* Sc5ZrIn4 (space group P4/mmm): PBEsol incompressibility 74 GPa
* YSc3Si6Ge6 (space group Cm): PBEsol incompressibility 93 GPa
* KTaO3 (space group Pm-3m): r2SCAN incompressibility 210 GPa [expt.: bulk modulus 230 GPa]
* Zr2Ti3Ni2 (space group C2/m): PBEsol incompressibility 133 GPa
* PdCoNiRhO6 (space group R3): PET-OMat-S (machine-learned potential) incompressibility 180 GPa
* Pd2Au4In5Sn3 (space group P1): PET-OMAD-S (machine-learned potential) incompressibility 66 GPa
* Rb4AuBr2Cl (space group P2/m): r2SCAN incompressibility 14 GPa
* Co2Rh3NiAl6 (space group Immm): PET-OMat-S (machine-learned potential) incompressibility 177 GPa
* IrIn2BiO8 (space group Cmmm): PBEsol (remark: not the ground state) incompressibility 161 GPa
* Mg5Zr4 (space group I4/mmm): PBEsol incompressibility 59 GPa
* VZn2Ga (space group P4/mmm): BEEF-vdW incompressibility 113 GPa
* Cu4Zn2Sn2SeS3Te4 (space group Cm): PET-MAD-S 1.6 (machine-learned potential) incompressibility 58 GPa
* Se3S5 (space group P1): rev-vdW-DF2 incompressibility 15 GPa
* Rb2LiMnH6 (space group P-3m1): MACE-MPA-0 (machine-learned potential) incompressibility 22 GPa
* RhGa4Al (space group I4/mcm): PET-OMat-S (machine-learned potential) incompressibility 89 GPa
* Fe2AgAl3 (space group P4/mmm): PBEsol incompressibility 150 GPa
* TiSnPtS6 (space group R3): SevenNet-0+D3(BJ) (machine-learned potential) (remark: doubtful: it relaxed to a cell whose proportions differ from the given one's by over 8%) incompressibility 43 GPa
* TaVSi (space group Pnma): PBEsol incompressibility 221 GPa
* La2YNi (space group P4mm): PBEsol incompressibility 39 GPa
* Ti2W2C3 (space group C2/m): PBEsol incompressibility 268 GPa
* GaAl3Sb2As2 (space group Amm2): HSE06 incompressibility 64 GPa
* MgGa2Se4 (space group P-42m): PBEsol incompressibility 41 GPa
* Mg2RuGa (space group P63/mmc): PBEsol incompressibility 92 GPa
* Ni4CuRhAl8 (space group Cmmm): PBEsol incompressibility 117 GPa
* AgSn2Se3 (space group Immm): PBEsol incompressibility 66 GPa
* Cs4IrS2O2 (space group P-1): SevenNet-0 (machine-learned potential) incompressibility 19 GPa
* CaIrAu (space group Imma): r2SCAN incompressibility 131 GPa
* Sr3Sc2O5Te (space group P4/mmm): PBEsol incompressibility 89 GPa
* Na2AgAuPb2Se4 (space group P-1): SevenNet-l3i5 (machine-learned potential) incompressibility 18 GPa
* Zr4Ir4SiGe3 (space group Pm): r2SCAN incompressibility 200 GPa
* Mn3Co7 (space group P4/mmm): MEAM (force field) (remark: not the ground state) incompressibility 183 GPa
* ordered Hf0.75Ti0.25S2 (space group R-3m): r2SCAN incompressibility 50 GPa